Calculated properties

HSE06 gives a thin (100)-oriented layer of Mg1 P1 Sn1 (about 9 Å thick (on the ordered crystal's own axes), with Cd for the outermost Mg) a computed band gap of 0.00 eV.